Formula & Space group & System & Functional & Average distance between the defect B atom and 3 neighboring Si atoms [Å] \\
\hline
3C-SiC & F-43m & B on C's site next to a vacancy of C, 3C polytype, charge +1, Cs symmetry & HSE06 at r2SCAN's lattice & 1.900 \\